DFT results

Crystal, Space group, Case, Theory, Remark, Result
La₅Si₃O, Fmmm, -, r²SCAN+D3(BJ)-ATM, -, density of electronic states g(E) within roughly 0.4 eV on either side of the Fermi level 0.778 states/eV per atom
Cr₃GaHfSe₈, R3m, "neutral Se vacancy (V_Se) (next to 3 Cr), 26-atom cell", r²SCAN+rVV10, "doubtful: the moment doesn't fit the electron count, so bands are partly filled on this k-mesh", theoretical highest occupied to lowest unoccupied eigenvalue gap 0.000 eV
Ta₄Nb₃WIr₂, Amm2, -, HSE06, -, theoretical band-gap energy 0.0 eV
(110) RhAu₄ surface, I4/m, 13.5 Å film, PBEsol, -, theoretical band-gap energy 0.0 eV
H₂Cu₃O₂F₄, P2₁/c, "neutral Cu vacancy (V_Cu) (site 2 of 2), 44-atom cell", r²SCAN+D3(BJ), not the ground state, total magnetization of the cell 11 Bohr magnetons; maximum atom-resolved spin moment 1.094 Bohr magnetons
(110) VNi₂Al surface, Fm3̄m, 6.1 Å film, LDA, doubtful: it includes the strain energy of another functional's geometry, surface energy σ 2.3 J/m2
B2 PdIn, -, "Ca replacing Pd (Ca_Pd), 1 in 16", r²SCAN+SOC, -, substitution energy 1.2 eV
Nb3Ru7Ir2, P-4m2, "neutral Ir vacancy, 48-atom cell, from the pure elements", r2SCAN, -, E_f 3.3 eV
Hf₃S₄Se₂, P31m, -, r²SCAN+D3(BJ), -, hole conductivity effective mass (directional harmonic mean) 0.736 mₑ
(100) Fe₅Rh surface, C2/m, 8.6 Å film, r2SCAN, -, E_vac − E_F 3.7 eV
Sc2CdSnO6, R3, "neutral Cd vacancy, 40-atom cell", PBEsol, -, total magnetization of the cell 2 Bohr magnetons; maximum atom-resolved spin moment 0.265 Bohr magnetons
InGaSeTe, P6₃mc, -, rVV10, -, Hill shear modulus 13.41 GPa; VRH Young's modulus 34.46 GPa; elastic tensor component C11 60.31 GPa; elastic tensor component C12 16.83 GPa; elastic tensor component C13 13.74 GPa; elastic tensor component C33 37.69 GPa